4H-silicon carbide (P6<sub>3</sub>mc, hexagonal), pair made of a B-on-Si substitution and interstitial C (B<sub>Si</sub>–C<sub>i</sub>), 4H polytype, charge 0, spin 1/2, on the hexagonal site of Si, about Cs symmetry, nucleus: C with 1 B at 1.46 Å and 2 C at 1.52 Å, part of the defect and with the most spin by r2SCAN on HSE06 geometries -> net spin on the atom (in its Voronoi cell) 0.600 electrons